Relaxed structures from a DFT study of MoO2Cl2 adsorbed on TiN(111), with a full layer of F in the places of the next N

They can include metastable forms and reference structures, such as a clean host or a free molecule. Learned potentials proposed many of the starting structures, and made any amorphous part.

A slab (Cl2F12MoN36O14Ti48), relaxed in r2SCAN+rVV10 with the first 48 atoms held:
113
Lattice="10.3475 0 0 -5.1737 8.9612 0 0 0 30" pbc="T T F"
O 1.725 0 5
O 6.898 0 5
O -0.862 1.494 5
O 4.311 1.494 5
O 1.725 2.987 5
O 6.898 2.987 5
O -0.862 4.481 5
O 4.311 4.481 5
O -3.449 5.974 5
O 1.725 5.974 5
O -0.862 7.468 5
O 4.311 7.468 5
Ti 3.449 0 5.95
Ti 8.623 0 5.95
Ti 0.862 1.494 5.95
Ti 6.036 1.494 5.95
Ti -1.725 2.987 5.95
Ti 3.449 2.987 5.95
Ti 0.862 4.481 5.95
Ti 6.036 4.481 5.95
Ti -1.725 5.974 5.95
Ti 3.449 5.974 5.95
Ti -4.311 7.468 5.95
Ti 0.862 7.468 5.95
N 0 0 7.17
N 5.174 0 7.17
N 2.587 1.494 7.17
N 7.761 1.494 7.17
N 0 2.987 7.17
N 5.174 2.987 7.17
N -2.587 4.481 7.17
N 2.587 4.481 7.17
N 0 5.974 7.17
N 5.174 5.974 7.17
N -2.587 7.468 7.17
N 2.587 7.468 7.17
Ti 1.725 0 8.389
Ti 6.898 0 8.389
Ti -0.862 1.494 8.389
Ti 4.311 1.494 8.389
Ti 1.725 2.987 8.389
Ti 6.898 2.987 8.389
Ti -0.862 4.481 8.389
Ti 4.311 4.481 8.389
Ti -3.449 5.974 8.389
Ti 1.725 5.974 8.389
Ti -0.862 7.468 8.389
Ti 4.311 7.468 8.389
N 8.63 0.007 9.631
N 0.862 1.5 9.629
N 6.047 1.491 9.613
N -1.719 2.992 9.629
N 3.452 2.982 9.622
N 0.862 4.479 9.621
N 6.026 4.489 9.623
N -1.729 5.975 9.628
N 3.446 5.973 9.625
N 0.865 7.465 9.622
N 6.03 7.472 9.621
N -1.717 8.949 9.613
Ti 5.173 0.014 10.848
Ti 2.597 1.459 10.845
Ti 0.009 0.004 10.881
Ti 7.764 1.498 10.875
Ti 0.007 3.01 10.874
Ti 5.192 2.981 10.855
Ti 2.591 4.45 10.851
Ti 7.736 4.48 10.859
Ti -0.008 5.949 10.855
Ti 5.161 5.996 10.869
Ti -2.596 7.471 10.868
Ti 2.605 7.469 10.854
N 4.329 1.466 12.045
N 6.903 2.99 12.048
N 1.715 5.969 12.012
N -3.452 8.951 12.048
N 6.919 -0.001 12.099
N 9.484 1.482 12.121
N 1.703 3.053 12.119
N -0.821 4.484 12.11
N 4.271 4.506 12.096
N 6.899 5.965 12.102
N -0.861 7.458 12.102
N 4.3 7.453 12.12
Ti 0.932 1.501 13.148
Ti 3.459 2.916 13.138
Ti 6 4.442 13.147
Ti 0.881 7.486 13.147
Ti 3.413 0.014 13.162
Ti 6.043 1.527 13.156
Ti 8.597 3.024 13.161
Ti -1.701 5.938 13.214
Ti 3.328 5.997 13.242
Ti -4.299 7.488 13.172
Ti 3.461 8.912 13.271
Ti 0.874 4.714 13.409
F 0.024 2.956 14.336
F 0.146 0.067 14.392
F 2.61 1.472 14.431
F 7.746 1.578 14.381
F 5.17 2.966 14.403
F 2.75 4.219 14.442
F 7.606 4.426 14.399
F 5.141 5.97 14.366
F -2.579 7.468 14.401
F 0.006 8.957 14.366
O 1.722 6.342 14.514
F -0.547 5.463 14.714
F 3.137 8.173 15.108
Mo 2.082 6.867 16.392
O 0.982 7.942 17
Cl 1.371 4.865 17.218
Cl 4.036 6.816 17.556

A slab (Cl2F12MoN36O14Ti48), relaxed in r2SCAN+rVV10 with the first 48 atoms held:
113
Lattice="10.3475 0 0 -5.1737 8.9612 0 0 0 30" pbc="T T F"
O 1.725 0 5
O 6.898 0 5
O -0.862 1.494 5
O 4.311 1.494 5
O 1.725 2.987 5
O 6.898 2.987 5
O -0.862 4.481 5
O 4.311 4.481 5
O -3.449 5.974 5
O 1.725 5.974 5
O -0.862 7.468 5
O 4.311 7.468 5
Ti 3.449 0 5.95
Ti 8.623 0 5.95
Ti 0.862 1.494 5.95
Ti 6.036 1.494 5.95
Ti -1.725 2.987 5.95
Ti 3.449 2.987 5.95
Ti 0.862 4.481 5.95
Ti 6.036 4.481 5.95
Ti -1.725 5.974 5.95
Ti 3.449 5.974 5.95
Ti -4.311 7.468 5.95
Ti 0.862 7.468 5.95
N 0 0 7.17
N 5.174 0 7.17
N 2.587 1.494 7.17
N 7.761 1.494 7.17
N 0 2.987 7.17
N 5.174 2.987 7.17
N -2.587 4.481 7.17
N 2.587 4.481 7.17
N 0 5.974 7.17
N 5.174 5.974 7.17
N -2.587 7.468 7.17
N 2.587 7.468 7.17
Ti 1.725 0 8.389
Ti 6.898 0 8.389
Ti -0.862 1.494 8.389
Ti 4.311 1.494 8.389
Ti 1.725 2.987 8.389
Ti 6.898 2.987 8.389
Ti -0.862 4.481 8.389
Ti 4.311 4.481 8.389
Ti -3.449 5.974 8.389
Ti 1.725 5.974 8.389
Ti -0.862 7.468 8.389
Ti 4.311 7.468 8.389
N 3.454 -0.001 9.623
N 8.623 0.008 9.63
N 0.86 1.499 9.628
N 6.026 1.495 9.616
N -1.72 2.986 9.621
N 3.45 2.991 9.633
N 0.87 4.473 9.616
N 6.034 4.486 9.627
N -1.723 5.979 9.63
N 3.451 5.975 9.621
N -4.304 7.477 9.616
N 0.861 7.473 9.627
Ti 7.733 1.51 10.845
Ti 0.02 5.956 10.841
Ti 5.179 6.004 10.845
Ti 5.175 0.013 10.884
Ti 2.584 1.478 10.851
Ti -0.002 3.002 10.883
Ti 5.183 2.984 10.883
Ti 2.582 4.495 10.881
Ti 7.761 4.467 10.877
Ti -2.59 7.476 10.878
Ti 2.59 7.46 10.88
Ti -5.171 8.956 10.876
N 6.889 0.007 12.089
N -0.858 1.498 12.11
N 4.32 1.49 12.083
N 1.717 3.001 12.098
N 6.893 2.982 12.051
N -0.853 4.47 12.062
N 4.31 4.484 12.108
N -3.45 5.985 12.092
N 1.729 5.966 12.055
N -0.866 7.478 12.105
N 4.322 7.471 12.064
N -3.448 8.957 12.063
Ti 3.383 0.102 13.234
Ti 0.984 1.476 13.235
Ti 6.054 1.525 13.181
Ti 3.404 2.889 13.227
Ti 8.58 3.002 13.167
Ti 0.842 4.534 13.185
Ti 6.062 4.465 13.163
Ti -1.691 5.937 13.161
Ti 3.44 6.012 13.16
Ti 0.878 7.424 13.17
Ti -4.324 7.494 13.175
Ti 3.441 8.945 13.162
F -0.039 2.994 14.342
F 2.617 4.528 14.344
F -2.557 7.421 14.338
F 10.301 0.018 14.399
F 7.775 1.488 14.407
F 5.179 3.027 14.4
F -2.587 4.494 14.436
F 5.178 5.974 14.378
F 2.583 7.481 14.435
F 0.02 8.943 14.351
O 2.554 1.483 14.51
F -0.014 5.999 14.45
F 1.778 3.191 16.319
O 4.389 1.541 16.587
Mo 2.732 1.613 16.669
Cl -3.395 8.517 16.887
Cl 2.467 2.054 18.889

A slab (Cl2F12MoN36O14Ti48, net moment 1.4 μB), relaxed in r2SCAN+rVV10 with the first 48 atoms held:
113
Lattice="10.3475 0 0 -5.1737 8.9612 0 0 0 30" pbc="T T F"
O 1.725 0 5
O 6.898 0 5
O -0.862 1.494 5
O 4.311 1.494 5
O 1.725 2.987 5
O 6.898 2.987 5
O -0.862 4.481 5
O 4.311 4.481 5
O -3.449 5.974 5
O 1.725 5.974 5
O -0.862 7.468 5
O 4.311 7.468 5
Ti 3.449 0 5.95
Ti 8.623 0 5.95
Ti 0.862 1.494 5.95
Ti 6.036 1.494 5.95
Ti -1.725 2.987 5.95
Ti 3.449 2.987 5.95
Ti 0.862 4.481 5.95
Ti 6.036 4.481 5.95
Ti -1.725 5.974 5.95
Ti 3.449 5.974 5.95
Ti -4.311 7.468 5.95
Ti 0.862 7.468 5.95
N 0 0 7.17
N 5.174 0 7.17
N 2.587 1.494 7.17
N 7.761 1.494 7.17
N 0 2.987 7.17
N 5.174 2.987 7.17
N -2.587 4.481 7.17
N 2.587 4.481 7.17
N 0 5.974 7.17
N 5.174 5.974 7.17
N -2.587 7.468 7.17
N 2.587 7.468 7.17
Ti 1.725 0 8.389
Ti 6.898 0 8.389
Ti -0.862 1.494 8.389
Ti 4.311 1.494 8.389
Ti 1.725 2.987 8.389
Ti 6.898 2.987 8.389
Ti -0.862 4.481 8.389
Ti 4.311 4.481 8.389
Ti -3.449 5.974 8.389
Ti 1.725 5.974 8.389
Ti -0.862 7.468 8.389
Ti 4.311 7.468 8.389
N 8.631 0.008 9.629
N 0.862 1.501 9.629
N 6.047 1.49 9.613
N -1.719 2.992 9.63
N 3.451 2.983 9.622
N 0.862 4.481 9.62
N 6.024 4.488 9.621
N -1.729 5.974 9.628
N 3.446 5.973 9.624
N 0.864 7.464 9.623
N 6.029 7.472 9.621
N -1.717 8.948 9.612
Ti 5.173 0.014 10.849
Ti 2.598 1.458 10.846
Ti 2.605 7.472 10.845
Ti 0.009 0.004 10.881
Ti 7.765 1.498 10.877
Ti 0.007 3.01 10.87
Ti 5.191 2.979 10.852
Ti 2.587 4.452 10.855
Ti 7.73 4.479 10.856
Ti -0.01 5.949 10.863
Ti 5.162 5.995 10.873
Ti -2.596 7.471 10.865
N 4.328 1.464 12.043
N 6.903 2.989 12.047
N 1.718 5.97 12.012
N -3.451 8.953 12.048
N 6.919 0.002 12.095
N 9.484 1.482 12.121
N 1.705 3.052 12.12
N -0.82 4.484 12.112
N 4.27 4.506 12.097
N 6.892 5.964 12.096
N -0.857 7.457 12.105
N 4.301 7.455 12.117
Ti 0.93 1.504 13.146
Ti 3.465 2.913 13.137
Ti 6.001 4.438 13.147
Ti 0.891 7.487 13.148
Ti 3.415 0.01 13.162
Ti 6.039 1.529 13.156
Ti -1.748 3.027 13.159
Ti -1.721 5.938 13.205
Ti 3.331 6.004 13.242
Ti -4.296 7.489 13.171
Ti 3.455 8.907 13.271
Ti 0.888 4.72 13.44
F 0.021 2.96 14.339
F 0.143 0.069 14.387
F 2.61 1.469 14.428
F 7.748 1.574 14.377
F 5.171 2.966 14.406
F 2.759 4.217 14.442
F 7.605 4.422 14.401
F 5.144 5.971 14.364
F -2.581 7.469 14.404
F 0.009 8.955 14.368
O 1.719 6.334 14.518
F -0.558 5.49 14.701
F 3.155 8.171 15.124
Mo 2.082 6.897 16.407
O 0.997 7.973 17.041
Cl 1.358 4.879 17.193
Cl 4.035 6.798 17.576

A slab (Cl2F12MoN36O14Ti48, net moment 0.9 μB), relaxed in rev-vdW-DF2 with the first 48 atoms held:
113
Lattice="10.362 0 0 -5.181 8.9737 0 0 0 30.042" pbc="T T F"
O 1.727 0 5.007
O 6.908 0 5.007
O -0.863 1.496 5.007
O 4.317 1.496 5.007
O 1.727 2.991 5.007
O 6.908 2.991 5.007
O -0.863 4.487 5.007
O 4.317 4.487 5.007
O -3.454 5.982 5.007
O 1.727 5.982 5.007
O -0.863 7.479 5.007
O 4.317 7.479 5.007
Ti 3.454 0 5.958
Ti 8.635 0 5.958
Ti 0.863 1.496 5.958
Ti 6.045 1.496 5.958
Ti -1.727 2.991 5.958
Ti 3.454 2.991 5.958
Ti 0.863 4.487 5.958
Ti 6.045 4.487 5.958
Ti -1.727 5.982 5.958
Ti 3.454 5.982 5.958
Ti -4.317 7.479 5.958
Ti 0.863 7.479 5.958
N 0 0 7.18
N 5.181 0 7.18
N 2.591 1.496 7.18
N 7.772 1.496 7.18
N 0 2.991 7.18
N 5.181 2.991 7.18
N -2.591 4.487 7.18
N 2.591 4.487 7.18
N 0 5.982 7.18
N 5.181 5.982 7.18
N -2.591 7.479 7.18
N 2.591 7.479 7.18
Ti 1.727 0 8.401
Ti 6.908 0 8.401
Ti -0.863 1.496 8.401
Ti 4.317 1.496 8.401
Ti 1.727 2.991 8.401
Ti 6.908 2.991 8.401
Ti -0.863 4.487 8.401
Ti 4.317 4.487 8.401
Ti -3.454 5.982 8.401
Ti 1.727 5.982 8.401
Ti -0.863 7.479 8.401
Ti 4.317 7.479 8.401
N 8.642 0.006 9.644
N 0.862 1.501 9.643
N 6.056 1.493 9.629
N -1.723 2.995 9.643
N 3.456 2.987 9.635
N 0.862 4.486 9.636
N 6.035 4.494 9.637
N -1.732 5.983 9.641
N 3.452 5.982 9.639
N 0.866 7.476 9.636
N 6.038 7.483 9.636
N -1.72 8.962 9.628
Ti 0.005 0.002 10.894
Ti 5.181 0.012 10.862
Ti 2.599 1.467 10.859
Ti 7.777 1.497 10.89
Ti 0.005 3.01 10.886
Ti 5.194 2.985 10.866
Ti 2.592 4.462 10.868
Ti 7.751 4.487 10.873
Ti -0.009 5.961 10.871
Ti 5.17 6.001 10.884
Ti -2.598 7.479 10.881
Ti 2.606 7.48 10.87
N 1.716 5.979 12.03
N 4.333 1.467 12.06
N 9.498 1.485 12.137
N 6.91 2.994 12.068
N 1.705 3.058 12.139
N -0.818 4.492 12.13
N 4.279 4.506 12.112
N 6.901 5.974 12.112
N -0.86 7.464 12.118
N 4.304 7.464 12.14
N -3.454 8.966 12.067
N 1.75 8.972 12.115
Ti 3.429 0.006 13.18
Ti 0.925 1.504 13.167
Ti 6.05 1.523 13.177
Ti 3.467 2.92 13.158
Ti -1.749 3.029 13.181
Ti 6.01 4.454 13.169
Ti -1.722 5.948 13.225
Ti -4.304 7.499 13.192
Ti 0.885 7.497 13.164
Ti 3.346 5.995 13.252
Ti 3.466 8.936 13.287
Ti 0.886 4.713 13.42
F 0.154 0.066 14.427
F 7.754 1.589 14.417
F 0.022 2.96 14.379
F 5.18 2.968 14.436
F 7.618 4.429 14.434
F 5.151 5.981 14.408
F -2.585 7.479 14.439
F 0.008 8.966 14.408
F 2.615 1.465 14.456
F 2.75 4.209 14.481
O 1.738 6.344 14.532
F -0.54 5.5 14.721
F 3.146 8.197 15.146
Mo 2.087 6.894 16.432
O 0.992 7.976 17.069
Cl 1.365 4.888 17.253
Cl 4.042 6.825 17.605

A slab (Cl2F12MoN36O14Ti48, net moment 1 μB), relaxed in vdW-DF2 with the first 48 atoms held:
113
Lattice="10.6041 0 0 -5.3021 9.1834 0 0 0 30.744" pbc="T T F"
O 1.768 0 5.124
O 7.069 0 5.124
O -0.883 1.531 5.124
O 4.418 1.531 5.124
O 1.768 3.061 5.124
O 7.069 3.061 5.124
O -0.883 4.592 5.124
O 4.418 4.592 5.124
O -3.535 6.122 5.124
O 1.768 6.122 5.124
O -0.883 7.653 5.124
O 4.418 7.653 5.124
Ti 3.534 0 6.098
Ti 8.837 0 6.098
Ti 0.883 1.531 6.098
Ti 6.186 1.531 6.098
Ti -1.768 3.061 6.098
Ti 3.534 3.061 6.098
Ti 0.883 4.592 6.098
Ti 6.186 4.592 6.098
Ti -1.768 6.122 6.098
Ti 3.534 6.122 6.098
Ti -4.418 7.653 6.098
Ti 0.883 7.653 6.098
N 0 0 7.348
N 5.302 0 7.348
N 2.651 1.531 7.348
N 7.953 1.531 7.348
N 0 3.061 7.348
N 5.302 3.061 7.348
N -2.651 4.592 7.348
N 2.651 4.592 7.348
N 0 6.122 7.348
N 5.302 6.122 7.348
N -2.651 7.653 7.348
N 2.651 7.653 7.348
Ti 1.768 0 8.597
Ti 7.069 0 8.597
Ti -0.883 1.531 8.597
Ti 4.418 1.531 8.597
Ti 1.768 3.061 8.597
Ti 7.069 3.061 8.597
Ti -0.883 4.592 8.597
Ti 4.418 4.592 8.597
Ti -3.535 6.122 8.597
Ti 1.768 6.122 8.597
Ti -0.883 7.653 8.597
Ti 4.418 7.653 8.597
N 6.198 1.525 9.85
N -1.759 9.168 9.847
N 8.843 0.005 9.867
N 0.884 1.537 9.865
N -1.762 3.067 9.867
N 3.536 3.055 9.857
N 0.885 4.593 9.857
N 6.173 4.599 9.858
N -1.771 6.121 9.865
N 3.53 6.121 9.862
N 0.886 7.65 9.86
N 6.177 7.658 9.859
Ti 0.006 0.012 11.15
Ti 5.3 0.017 11.116
Ti 2.666 1.489 11.101
Ti 7.963 1.532 11.144
Ti 5.318 3.05 11.11
Ti 0.008 3.089 11.134
Ti 2.655 4.554 11.128
Ti 7.919 4.594 11.121
Ti -0.009 6.092 11.132
Ti 5.287 6.146 11.136
Ti -2.662 7.651 11.128
Ti 2.669 7.655 11.116
N 4.433 1.503 12.344
N 1.757 6.113 12.315
N 9.716 1.513 12.42
N 1.751 3.117 12.411
N 7.072 3.067 12.353
N -0.841 4.598 12.417
N 4.378 4.614 12.394
N 7.067 6.112 12.397
N -0.879 7.639 12.407
N 4.406 7.643 12.424
N -3.536 9.179 12.355
N 1.79 9.182 12.402
Ti 3.507 0.004 13.485
Ti 0.94 1.557 13.465
Ti 6.191 1.563 13.48
Ti 3.545 2.986 13.456
Ti -1.777 3.096 13.477
Ti 6.138 4.561 13.469
Ti -1.754 6.088 13.536
Ti -4.404 7.668 13.493
Ti 0.912 7.668 13.474
Ti 3.408 6.151 13.571
Ti 3.535 9.119 13.615
Ti 0.901 4.862 13.791
F 0.154 0.068 14.723
F 7.935 1.629 14.717
F 0.025 3.044 14.69
F 5.295 3.039 14.743
F 7.797 4.529 14.729
F 5.263 6.122 14.715
F -2.649 7.654 14.747
F 0.01 9.173 14.714
F 2.671 1.501 14.761
F 2.805 4.319 14.784
O 1.773 6.518 14.884
F -0.571 5.643 15.074
F 3.218 8.419 15.511
Mo 2.136 7.083 16.833
O 1.031 8.178 17.486
Cl 1.403 5.023 17.645
Cl 4.143 6.992 18.003

A slab (Cl2F12MoN36O14Ti48), relaxed in rev-vdW-DF2 with the first 48 atoms held:
113
Lattice="10.362 0 0 -5.181 8.9737 0 0 0 30.042" pbc="T T F"
O 1.727 0 5.007
O 6.908 0 5.007
O -0.863 1.496 5.007
O 4.317 1.496 5.007
O 1.727 2.991 5.007
O 6.908 2.991 5.007
O -0.863 4.487 5.007
O 4.317 4.487 5.007
O -3.454 5.982 5.007
O 1.727 5.982 5.007
O -0.863 7.479 5.007
O 4.317 7.479 5.007
Ti 3.454 0 5.958
Ti 8.635 0 5.958
Ti 0.863 1.496 5.958
Ti 6.045 1.496 5.958
Ti -1.727 2.991 5.958
Ti 3.454 2.991 5.958
Ti 0.863 4.487 5.958
Ti 6.045 4.487 5.958
Ti -1.727 5.982 5.958
Ti 3.454 5.982 5.958
Ti -4.317 7.479 5.958
Ti 0.863 7.479 5.958
N 0 0 7.18
N 5.181 0 7.18
N 2.591 1.496 7.18
N 7.772 1.496 7.18
N 0 2.991 7.18
N 5.181 2.991 7.18
N -2.591 4.487 7.18
N 2.591 4.487 7.18
N 0 5.982 7.18
N 5.181 5.982 7.18
N -2.591 7.479 7.18
N 2.591 7.479 7.18
Ti 1.727 0 8.401
Ti 6.908 0 8.401
Ti -0.863 1.496 8.401
Ti 4.317 1.496 8.401
Ti 1.727 2.991 8.401
Ti 6.908 2.991 8.401
Ti -0.863 4.487 8.401
Ti 4.317 4.487 8.401
Ti -3.454 5.982 8.401
Ti 1.727 5.982 8.401
Ti -0.863 7.479 8.401
Ti 4.317 7.479 8.401
N 3.458 0 9.639
N 8.636 0.007 9.643
N 0.862 1.501 9.642
N 6.035 1.498 9.63
N -1.723 2.99 9.637
N 3.455 2.995 9.646
N 0.87 4.48 9.63
N 6.042 4.492 9.641
N -1.726 5.987 9.644
N 3.456 5.983 9.637
N -4.311 7.487 9.631
N 0.862 7.483 9.641
Ti 5.182 0.011 10.895
Ti 2.589 1.484 10.868
Ti 7.746 1.508 10.862
Ti -0.001 3.003 10.895
Ti 5.188 2.989 10.893
Ti 2.587 4.498 10.893
Ti 7.771 4.476 10.887
Ti 0.017 5.965 10.859
Ti 5.188 6.009 10.864
Ti -2.593 7.485 10.89
Ti 2.592 7.472 10.888
Ti -5.178 8.97 10.888
N 6.899 0.006 12.102
N -0.858 1.5 12.126
N 4.324 1.493 12.099
N 1.72 3.003 12.112
N 6.902 2.989 12.072
N -0.856 4.478 12.08
N 4.315 4.488 12.124
N -3.454 5.992 12.105
N 1.731 5.976 12.074
N -0.867 7.488 12.122
N 4.325 7.484 12.082
N -3.453 8.971 12.082
Ti 6.06 1.522 13.197
Ti 3.409 2.896 13.246
Ti 8.599 3.006 13.186
Ti 0.848 4.531 13.199
Ti 6.066 4.477 13.183
Ti -1.702 5.949 13.18
Ti 3.446 6.016 13.179
Ti 0.88 7.442 13.187
Ti -4.328 7.499 13.192
Ti 3.444 8.961 13.182
Ti 3.391 0.098 13.252
Ti 0.981 1.48 13.254
F 10.319 0.014 14.433
F 7.783 1.494 14.442
F -0.037 3 14.384
F 5.189 3.029 14.434
F 2.619 4.535 14.383
F 5.184 5.984 14.418
F -2.563 7.434 14.38
F 0.021 8.954 14.39
O 2.562 1.485 14.537
F -2.592 4.498 14.468
F -0.012 6.002 14.474
F 2.588 7.489 14.467
F 1.794 3.197 16.397
O 4.404 1.508 16.639
Mo 2.736 1.6 16.727
Cl -3.417 8.523 16.941
Cl 2.5 2.024 18.959

A slab (Cl2F12MoN36O14Ti48), relaxed in vdW-DF2 with the first 48 atoms held:
113
Lattice="10.6041 0 0 -5.3021 9.1834 0 0 0 30.744" pbc="T T F"
O 1.768 0 5.124
O 7.069 0 5.124
O -0.883 1.531 5.124
O 4.418 1.531 5.124
O 1.768 3.061 5.124
O 7.069 3.061 5.124
O -0.883 4.592 5.124
O 4.418 4.592 5.124
O -3.535 6.122 5.124
O 1.768 6.122 5.124
O -0.883 7.653 5.124
O 4.418 7.653 5.124
Ti 3.534 0 6.098
Ti 8.837 0 6.098
Ti 0.883 1.531 6.098
Ti 6.186 1.531 6.098
Ti -1.768 3.061 6.098
Ti 3.534 3.061 6.098
Ti 0.883 4.592 6.098
Ti 6.186 4.592 6.098
Ti -1.768 6.122 6.098
Ti 3.534 6.122 6.098
Ti -4.418 7.653 6.098
Ti 0.883 7.653 6.098
N 0 0 7.348
N 5.302 0 7.348
N 2.651 1.531 7.348
N 7.953 1.531 7.348
N 0 3.061 7.348
N 5.302 3.061 7.348
N -2.651 4.592 7.348
N 2.651 4.592 7.348
N 0 6.122 7.348
N 5.302 6.122 7.348
N -2.651 7.653 7.348
N 2.651 7.653 7.348
Ti 1.768 0 8.597
Ti 7.069 0 8.597
Ti -0.883 1.531 8.597
Ti 4.418 1.531 8.597
Ti 1.768 3.061 8.597
Ti 7.069 3.061 8.597
Ti -0.883 4.592 8.597
Ti 4.418 4.592 8.597
Ti -3.535 6.122 8.597
Ti 1.768 6.122 8.597
Ti -0.883 7.653 8.597
Ti 4.418 7.653 8.597
N 0.88 1.533 9.863
N 6.17 1.533 9.858
N -1.763 3.065 9.86
N 3.537 3.066 9.864
N 0.893 4.58 9.858
N 6.189 4.588 9.86
N -1.772 6.125 9.861
N 3.529 6.124 9.859
N -4.41 7.667 9.858
N 0.885 7.659 9.861
N -1.763 9.181 9.863
N 3.539 9.182 9.861
Ti 7.936 1.532 11.048
Ti 0.008 6.108 11.045
Ti 5.307 6.135 11.045
Ti 2.649 1.525 11.068
Ti 5.301 0.001 11.166
Ti 10.599 0.004 11.161
Ti -0.003 3.063 11.166
Ti 5.302 3.066 11.165
Ti -2.651 4.591 11.163
Ti 2.656 4.597 11.164
Ti -2.644 7.653 11.163
Ti 2.654 7.656 11.164
N -0.873 1.531 12.39
N 4.429 1.53 12.395
N 1.76 3.073 12.395
N 7.061 3.066 12.378
N -0.882 4.583 12.37
N 4.414 4.585 12.384
N -3.526 6.125 12.379
N 1.776 6.12 12.378
N -0.889 7.662 12.388
N 4.418 7.665 12.374
N -3.539 9.176 12.388
N 1.76 9.181 12.376
Ti 8.802 0.055 13.494
Ti 6.251 1.531 13.508
Ti 8.805 3.011 13.493
Ti 6.153 4.646 13.493
Ti 0.845 4.654 13.511
Ti -1.694 6.113 13.492
Ti 3.603 6.128 13.489
Ti 0.851 7.598 13.496
Ti 6.153 7.604 13.501
Ti 3.465 0.122 13.566
Ti 1.028 1.53 13.569
Ti 3.466 2.945 13.562
F 10.572 -0.001 14.708
F -0.038 3.067 14.701
F 5.319 3.086 14.71
F -2.651 4.594 14.717
F 2.674 4.642 14.684
F -2.632 7.613 14.683
F 2.652 7.656 14.716
F 0.019 9.165 14.709
F 7.962 1.534 14.821
F -0.003 6.136 14.83
F 5.304 6.122 14.819
O 2.628 1.515 14.863
F 1.829 3.27 16.756
O 4.49 1.561 17.02
Mo 2.803 1.659 17.132
Cl -3.517 8.76 17.323
Cl 2.564 2.106 19.402
